Computed values

compound & space group & functional & result \\
\hline
orthorhombic Zr$_6$AuZn$_5$ & Immm & r2SCAN meta-GGA & N_4d(E$_F$) of Zr in states/(eV·Zr atom) 1.00; N_5d(E$_F$) of Au in states/(eV·Au atom) 0.43; N_3d(E$_F$) of Zn in states/(eV·Zn atom) 0.009 \\
tetragonal Ce$_2$CoIn$_8$ & P4/mmm & r2SCAN meta-GGA & CIELAB lightness L* 83; CIE 1976 a* coordinate 1; CIELAB b* 3; C* (CIELAB color) 3 \\
Ca4EuO(BO3)3 & Cm & r2SCAN shifted to the HSE06 gap & static index of refraction (electronic only) 1.67; electronic dielectric constant 2.79; RI at 589 nm 1.69; long-wavelength refractive-index anisotropy 0.019; refractive-index anisotropy at 589 nm 0.020; Abbe number V$_d$ 48 \\
trigonal BaHf(PO$_4$)$_2$ & P$\bar{3}$ & r2SCAN meta-GGA & mean Ba Bader volume 24.9 Å3; mean Hf Bader volume 9.8 Å3; mean P Bader volume 2.8 Å3; mean O Bader volume 16.6 Å3 \\